DFT results

Ni1 Pt2 (I4/mmm, tetragonal); r2SCAN meta-GGA; density of states within about 0.2 eV of the Fermi energy 0.781 states/eV per atom; average electron speed at the Fermi level 5.229 10⁵ m/s; spin polarisation of the electronic states near the Fermi level -51.84 %; largest local magnetic moment (spin contribution) 1.074 μB
LaNbO4 (P2/c), (010) surface, 5.7 Å film; r2SCAN meta-GGA; electron affinity 2.38 eV
Zn4P2Sb3As3 (P1); SG4; density of states within about 0.4 eV of the Fermi energy 0.162 states/eV per atom
CsCl-type PdIn, gallium-for-palladium substitution (Ga<sub>Pd</sub>), 1 in 16; DFT (PBEsol) (remark: doubtful); substitution energy E<sub>sub</sub> 1.74 eV
Pt3Cu4 (R3m), (11-20) surface, 6.7 Å film; vdW-DF; calculated bandgap energy 0.00 eV
Hf1 In1 Zr4 (P2/m, monoclinic); WC; density of states within about 0.4 eV of the Fermi energy 1.182 states/eV per atom
Co2 Si1 Zn1, (110)-cut slab, about 11 Å thick (on the ordered crystal's own axes), with Ni for the outermost Co; HSE06 hybrid DFT; density of states within about 0.2 eV of the Fermi energy 0.292 states/eV per atom; spin polarisation of the electronic states near the Fermi level 9.45 %
LaNiO2 (P4/mmm), Ce substituting for La, 1 in 8; MVS (remark: doubtful); density of states within about 0.4 eV of the Fermi energy 0.289 states/eV per atom; spin polarisation of the electronic states near the Fermi level -24.94 %; total magnetization of the cell 6.074 μB; largest local magnetic moment (spin contribution) 0.892 μB
CuBS2 (I-42d), Pt substituting for B, 1 in 8; r2SCAN meta-GGA; lattice parameter along the a axis 5.001 Å; c lattice constant 9.340 Å; average of the 4 shortest interatomic distances from the doping site 2.313 Å; relative change in volume per atom 3.820 %
Ga2 In6 S2 Se1 Te5 (Cm, monoclinic); r2SCAN+D3(BJ) (remark: doubtful: it includes the strain energy of another functional's geometry); formation energy referenced to the R3m phases of In<sub>3</sub>GaSe<sub>3</sub>S and In<sub>3</sub>GaTe<sub>3</sub>S 15.15 meV/atom
Mg8Ga (I4/mmm), (001) surface, 4.4 Å film; MACE-MPA-0 (machine-learned potential); E<sub>surf</sub> 0.67 J/m²
KScSe2 (R-3m), (11-20) surface, 3.9 Å film; r2SCAN+rVV10; calculated E<sub>g</sub>^dir 2.756 eV
Al5 Ga2 N7 (C2/m, monoclinic), (001) surface, 12.8 Å film; r2SCAN+D3(BJ)+SOC; calculated E<sub>g</sub>^dir 2.205 eV
CaAg2Ga (Pnma), (100) surface, 7.7 Å film; DFT (PBEsol); E<sub>surf</sub> 0.99 J/m²
Ag5 Au6 Ge1 (C2/m, monoclinic); HSE06 hybrid DFT; calculated bandgap energy 0.00 eV
β-trisilicon tetranitride, lithium-for-silicon substitution (Li<sub>Si</sub>), 1 in 18; PBE0; calculated maximum bandgap in the neighbourhood of the Fermi energy 3.839 eV; total magnetization of the cell 3 μB; largest local magnetic moment (spin contribution) 0.525 μB; vs expt.: undoped Si3N4 (amorphous): band gap 5.0 eV (approximate value)